Calculated properties

* zinc blende AsGa in F-43m, complex of a Sn-for-Ga substitution and the As vacancy, charge +1, spin 1/2, about Cs symmetry, nucleus: As with 4 Ga at 2.44 to 2.50 Å, 2.5 Å from the atom with the most spin: DD-PBE0 on HSE06 geometries (remark: this charge is never the stable one) eQV_zz/h at the ⁷⁵As nucleus 20.1 MHz, ∫(ρ↑ − ρ↓) dV over the atom's Voronoi cell 0.050 electrons